Calculated properties

1. GaAlI4 [I41/a]: HSE06 energy of formation -0.64 eV per atom